Simulation summary

HfZrSeS5 in Pm by r²SCAN+D3(BJ) (remark: doubtful) => electron band mass 0.69 m₀
CSi5 in P3m1 by GFN1-xTB (tight binding) => mean atomic volume 18.2 Å3/atom
AgAu$_{3}$In$_{4}$O$_{8}$ in #44 by r2SCAN => mean atomic volume 14.8 Å3/atom
Ca$_{2}$Fe$_{2}$Pb$_{2}$C in #12, -1.5% (001) biaxial strain by PBEsol => mean atomic volume 19.5 Å3/atom
YPt$_{5}$As in #123 by r2SCAN => formation energy -0.79 eV per atom
FePdS2 in P-6m2, -1% uniaxial strain along [0001] by LDA => net magnetic moment μ 0.00 μ_B/atom
wurtzite ZnO in P63mc, +1.2% biaxial strain in the (10-10) plane by r2SCAN => calculated E$_{g}$ (direct) 1.162 eV; vs expt.: unstrained ZnO (P63mc): band gap 3.3 eV (298 K)
Al4B3As7 in R3m, on the lattice of Ga4B3As7 by PBEsol => electron band mass 0.13 m₀
Cs$_{2}$HgSnS$_{4}$ in #5 by HSE06 => electron band mass 0.40 m₀
Ge$_{2}$SeTe in #31, +2.4% (010) biaxial strain, out-of-plane dimension fixed by r²SCAN+rVV10 => electron band mass 0.26 m₀
CFN in #44 by EV93 => mean clamped-ion dielectric constant 1.867, mean long-wavelength refractive index 1.366
CoB$_{4}$O$_{7}$ in #63, FM state by HSE06 => net magnetic moment μ 0.25 μ_B/atom
PdCu$_{2}$In$_{2}$ in #166 by PET-OMat-S (machine-learned potential) => mean atomic volume 16.7 Å3/atom
CaAu$_{2}$GeS$_{2}$Se$_{2}$ in #5, +1.2% (100) biaxial strain by rev-vdW-DF2 => directional harmonic mean hole mass ⟨1/m$_{h}$*⟩⁻¹ 0.623 m₀, E(ε) − E(0) 0.828 meV/atom, average in-plane stress (σ$_{xx}$ + σ$_{yy}$)/2 (tensile > 0) 0.485 GPa
Ta2Hf3CrN6 in C2/m by PBEsol => calculated bandgap 0.00 eV
MoCrW in #115 by BLYP => D(E) averaged from about 0.4 eV below to about 0.4 eV above E$_{F}$ 1.225 states/eV per atom
Pd$_{3}$Sb$_{2}$S$_{8}$ in #164, cell parameters taken from Pd$_{3}$V$_{2}$S$_{8}$ by rVV10 => D(E) averaged from about 0.4 eV below to about 0.4 eV above E$_{F}$ 0.373 states/eV per atom
rock-salt HgO in Fm-3m, at 8 GPa by r2SCAN => a-axis length 4.791 Å, calculated density 13.08 g/cm3, average distance from each atom to its closest neighbor 2.396 Å, shortest Hg–neighbor distance in the first coordination shell 2.396 Å, longest center-to-vertex distance in the Hg coordination polyhedron 2.396 Å, volumetric strain -5.059 %; vs expt.: HgO (montroydite, Pnma) at ambient pressure: density 11.23 g/cm³ (298 K)
LiMgCu$_{12}$Al$_{2}$ in #44, +1.6% (010) biaxial strain by MGGAC => calculated bandgap 0.00 eV
TiZr$_{3}$SSe$_{7}$ in #156, +3.6% (0001) biaxial strain, out-of-plane dimension fixed by rVV10 => average in-plane stress (σ$_{xx}$ + σ$_{yy}$)/2 (tensile > 0) 4.120 GPa
Sr$_{2}$RuFeO$_{6}$ in #12 by HSE06 => highest spin magnetic moment among all atomic sites 4.144 μB
Nb$_{3}$VAu$_{2}$ in #2 by r²SCAN+rVV10 => D(E) averaged from about 0.4 eV below to about 0.4 eV above E$_{F}$ 0.670 states/eV per atom, relative energy E$_{rel}$ (reference: Amm2 ordering) 2.590 meV/atom
CaPuO4 in R-3m by WC (remark: doubtful) => calculated bandgap 0.00 eV
Lu$_{2}$IrCo in #123 by PBEsol => R(589 nm) 48.52 %, real part of the complex refractive index at 589 nm 2.359, extinction coefficient k at 589 nm 2.655, real part of the complex refractive index at 193 nm 1.748, extinction coefficient k at 193 nm 2.417
DyAgCu$_{3}$Au in #160 by PBEsol (remark: doubtful) => D(E) averaged from about 0.2 eV below to about 0.2 eV above E$_{F}$ 1.461 states/eV per atom
ZnAl$_{3}$AsSe$_{4}$ in #1 by HSE06 => calculated E$_{g}$ (direct) 3.293 eV
LaHO$_{2}$ in #11, cell parameters taken from TbHO$_{2}$ by PBEsol (remark: doubtful) => electron band mass 2.85 m₀
Sn$_{3}$V$_{3}$C$_{4}$Ge$_{2}$ in #25 by BEEF-vdW => D(E) averaged from about 0.4 eV below to about 0.4 eV above E$_{F}$ 0.702 states/eV per atom
Nb$_{5}$MnRh$_{4}$ in #123 by r2SCAN => D(E) averaged from about 0.2 eV below to about 0.2 eV above E$_{F}$ 0.746 states/eV per atom
LaRu$_{2}$FeO$_{6}$ in #146, +1.2% (0001) biaxial strain by r2SCAN => net magnetic moment μ 0.70 μ_B/atom
monoclinic LaTaO$_{4}$ by MS-PBEl (remark: doubtful: it includes the strain energy of another functional's geometry) => relative total energy (Pbca phase taken as zero) -17.61 meV/atom
Cr3Rh7 in C2/m by PBEsol+DMFT (remark: not the ground state) => largest paramagnetic-state d-shell local moment at long times 2.369 μB, maximum equal-time d-shell moment 3.036 μB